Computed values

formula, symmetry, system, theory, remark, result
"dissociative electron ionisation of isolated Ge(NH2) (products: Ge, NH2⁺, 2 e⁻)", -, -, ωB97M-V//ωB97X-D3(BJ), not checked against measurements; an atom's spin-orbit lowering may be too small, minimum energy thermochemically required for the reaction at 0 K 14.74 eV
Zr(NMe2)4 adsorbed on bare bixbyite Y2O3(111), -, "molecular adsorption, coverage 0.52 nm⁻²", RPBE-D3//r2SCAN+rVV10, not checked against measurements, "energy of adsorption, negative when adsorption is favorable -2.85 eV"
an adatom of Cl on free-standing monolayer h-BN, -, -, r2SCAN+rVV10, such values missed their lab check, (0/-1) thermodynamic transition level above the valence band edge 1.74 eV; absolute (0/-1) transition level (vacuum level = 0) -4.30 eV
aqueous ligand substitution [VF5(H2O)] + F⁻ → [VF6]⁻ + H2O, -, -, DLPNO-CCSD(T)/CBS//B3LYP-D4 plus ωB97M-V/SMD solvation with no outer waters, the same calculation in ωB97M-V/SMD missed its lab check; the method's mean absolute error on like measurements is 9.5 log units; a large T1 diagnostic, log10 of the stability constant at 25 °C 23.9
"amorphous mixed oxide of indium, gallium and zinc in the atomic proportions 2:1:1", -, "In atom (neighbours O at 2.09, 2.16, 2.17, 2.24 and 2.33 Å; H at 1.88 Å; nearest metal Ga at 3.07 Å; 1.88 Å from the defect) at interstitial H (charge -1; as H on metal; nearest metals In at 1.9 Å, In at 1.9 Å, In at 2.9 Å, Zn at 3.3 Å and Ga at 3.4 Å)", HSE06 ΔSCF on r2SCAN geometries, "not checked against measurements; a learned potential made the glass; usually not the lowest form at this charge; without the cell's charged background, about 0.2 eV higher per unit of positive charge", core-electron binding energy shift ΔCEBE of In 3d from the In mean in the defect-free film -0.29 eV
tetragonal ScCu2Si2, "I4/mmm, #139", -, r²SCAN, -, cell length a 3.8024 Å; lattice parameter c 10.0161 Å
free pair of neutral hafnium and bismuth atoms, -, "lowest-energy state found, classical scattering from the repulsive branch, as a function of c.m. collision energy", scalar-relativistic CCSD(T), not checked against measurements, cross section for momentum transfer at an energy of 100 eV 6.08 Å²
dimer-reconstructed Si(100)-(2×1) surface with each dimer atom capped by one H, -, "etch step (*Si)SiI3 + I(g) → *Si• + SiI4(g) (I• breaking the last Si-Si back bond; once the site has reacted with 2 HI), simulation cell with a 1.18 nm² cross-section parallel to the surface", rev-vdW-DF2//r2SCAN+rVV10, r2SCAN+rVV10 missed its lab check on barriers; a barrierless path may exist; a lower path may exist; its electronic state is in doubt; other bonds change too; semilocal DFT tends to lower or remove radicals' barriers, "E(TS) − E(adsorbed state) 1.02 eV; activation energy of the reverse reaction, measured from the adsorbed products 1.77 eV"
F_Ti defect at a depth of 4.6 Å in Si/Ti-terminated C54-TiSi2(131), -, "shortest axis a, longest axis c, fluorine relaxes out of the lattice site", r2SCAN+rVV10 on rescaled rev-vdW-DF2 geometries, the same calculation in rev-vdW-DF2 missed its lab check on pure metals; a host atom moved far off its site, E_f(F_Ti) vs. HF(g) − 0.5 H2(g) and solid Ti 4.30 eV
elementary step NH3* + O* ⟶ NH2* + OH* on Ni-terminated δ-phase Ni2Si(100) (axes b < a < c), -, -, r2SCAN+rVV10//rev-vdW-DF2, the same calculation in rev-vdW-DF2 missed its lab check, ΔE‡ from the separately adsorbed reactants 0.79 eV
amorphous Al2O3 surface model (OH coverage = 7.2 nm⁻²), -, "band of the Al-O stretch of OH bonded to Al (mixed with the bend of OH bonded to Al; the 3rd highest in wavenumber of 3 such; one mode per cell), cell covering 1.1 square nanometres", rev-vdW-DF2, "one small patch, and a learned potential made the glass", average interatomic distance in the bonds that stretch 1.812 Å
amorphous In-Ga-Zn oxide (In:Ga:Zn = 3:1:2), -, "O atom (bonded to 2 In and 1 Ga; 3.76 Å from the defect) at interstitial H (charge -1; as a hydroxyl; nearest metals In at 2.6 Å, In at 2.7 Å, In at 3.0 Å, In at 3.0 Å and In at 3.1 Å)", HSE06 on r2SCAN geometries, "such values missed their lab check; a learned potential made the glass; the structure isn't a minimum in HSE06; it may ionize in a larger cell; metals trap two of the electrons, and in HSE06 such forms are almost never as stable as charge +1; includes a lasting rearrangement of the glass", ¹⁷O C_Q 3.67 MHz
"aqueous cleavage of the Sn-O bond of Sn(OH)3-OIn(OH)2(H2O) (a cluster model of an oxide of In, Ga, Zn or Sn, such as IGZO or ITO) by HF2⁻", -, "with 3 extra explicit water molecules and 1 M etchant, route where the new group first attaches to the metal", r2SCAN-D4/SMD//B3LYP-D4, "this method missed its lab check; the change with temperature is unreliable; the metal has fewer neighbors than in many solids, so may react far more easily than its film; the metal may hold too few waters; ωB97M-V's barriers on metals are below measured ones; forms with a further bridge, which can be much lower, were left out", log10 of the Eyring rate constant per bond (s⁻¹) at 80 °C and 1 M etchant 4.6
the gas-phase reaction Sn(vinyl)4 → Sn(vinyl)3 + vinyl, -, -, a collision-limit estimate on r2SCAN-D4//PBE0-D3(BJ), not checked against measurements, upper limit of log10 k∞ (k∞ in s⁻¹) at 200 °C -12.4; upper limit of log10 k∞ (k∞ in s⁻¹) at 300 °C -6.9; upper limit of log10 k∞ (k∞ in s⁻¹) at 400 °C -3.0
dissociation of adsorbed RuOF4 into adsorbed RuF4 and O on Ru(0001), -, -, r2SCAN+rVV10//rev-vdW-DF2, the same calculation in rev-vdW-DF2 missed its lab check; the saddle has no imaginary mode on a rigid slab, transition-state energy relative to the adsorbed reactant 0.02 eV; TS energy vs. gas-phase reactant -5.38 eV
alpha-AlF3, R-3c, N on F's site, HSE06, the host's gap may be too narrow, (+1/0) thermodynamic transition level above the valence band edge 2.63 eV; (+1/0) thermodynamic transition level below the conduction band edge 7.91 eV; (0/-1) thermodynamic transition level above the valence band edge 7.04 eV; (0/-1) thermodynamic transition level below the conduction band edge 3.50 eV; (-1/-2) thermodynamic transition level above the valence band edge 9.46 eV; (-1/-2) thermodynamic transition level below the conduction band edge 1.08 eV
bare (0001)-oriented β-Si3N4 surface, -, "C atom (bonded to 3 H and In; one of 2 alike) of intact adsorbed InMe3, surface concentration Γ = 0.67 nm⁻²", HSE06 ΔSCF on r2SCAN+rVV10 geometries, "its lab check passed, but had no case like this; the surface is metastable, as it has a lower form; partly dissociated, with a bond stretched by over 18%; at best metastable, as a reacted form is lower", "C 1s BE (vs. E_vac of the adsorbate-free surface, one-point calibration to experiment) 289.46 eV"
the reaction Ir(CH2CHCH2)2* + O* → Ir(CH2CHCH2)(CH2CHCH)* + OH* on Ir(211), -, -, optB88-vdW//rev-vdW-DF2, this method puts whole depositions too far uphill, ΔE_rxn (species adsorbed separately) -0.03 eV
free pair of neutral niobium and indium atoms, -, minimum-energy electronic state among those found, scalar-relativistic r2SCAN, -, E(next) − E(lowest) for the electron configurations found at R = 1.6 Å 0.10 eV; E(next) − E(lowest) for the electron configurations found at R = 1.8 Å 0.10 eV; E(next) − E(lowest) for the electron configurations found at R = 2 Å 0.31 eV; E(next) − E(lowest) for the electron configurations found at R = 2.2 Å 0.46 eV; E(next) − E(lowest) for the electron configurations found at R = 2.4 Å 0.60 eV
"missing O atom with 2 H atoms added, near the boundary of amorphous HfO2 on amorphous InGaZn4O7", -, distance from interface 1 into the amorphous InGaZn4O7: 1.8 Å, HSE06, one site in one model; a lower structure may be missing; its depth differs with its charge; not checked against measurements, "total binding energy with respect to 2 isolated H atoms (positive = stable), with the charge state held at +2 4.77 eV"
"amorphous mixed oxide of indium, gallium and zinc in the atomic proportions 1:3:2", -, "In atom (neighbours O at 2.07, 2.13, 2.16, 2.17 and 2.22 Å; nearest metal Ga at 2.97 Å; 5.39 Å from the defect) at an O vacancy holding one H (charge 0; as H on metal; the missing O was bonded to 2 Ga and 1 Zn; nearest metals Zn at 1.4 Å, Ga at 1.9 Å, Ga at 2.3 Å, Zn at 3.1 Å and Zn at 3.7 Å)", HSE06 on r2SCAN geometries, not checked against measurements; a learned potential made the glass; this method's Ga and In couplings were 30 to 70% too small in two measured radicals; the isotropic part lacks core polarization; this form is never the stable one in HSE06, isotropic hyperfine constant A_iso of ¹¹⁵In 35.7 MHz; smallest-magnitude principal value of the ¹¹⁵In hyperfine tensor 33.4 MHz; ¹¹⁵In hyperfine coupling tensor principal component (intermediate in magnitude) 33.5 MHz; ¹¹⁵In A-tensor principal value (largest by absolute value) 40.3 MHz
wz-AlN with a cation-site Yb concentration of 25%, -, "fully relaxed, single Al36Yb12N48 SQS", HSE06, -, longitudinal sound velocity v33^D 7.39 km s⁻¹
wz-Al0.67Sc0.33N with a cation-site B concentration of 8.33%, -, "(0001) epitaxial film, -2% biaxial strain, alloy modeled by one Al28Sc16B4N48 SQS", HSE06 on r2SCAN+rVV10 geometries, this method missed its lab check, computed bandgap energy (counting any defect levels) 3.81 eV
rutile TiO2–HfO2 with (100) superlattice ordering, -, "2 and 2 cation planes in turn, stress-free, space group Pc, the ideal rutile cell's axes, single domain at 0 K and fixed strain", GGA-PBEsol, "the same calculation in r2SCAN+rVV10 missed its lab check; the cell is polar, so this may be a frozen ferroelectric's response; undoped rutile TiO2 comes out much too soft", "k value normal to the layers between fields of ±1 MV/cm 37.8; ΔP⊥ at an out-of-plane field of 1 MV/cm 3.26 μC/cm²; Wst (1 MV/cm, E ⊥ layers) 1.62 J/cm³"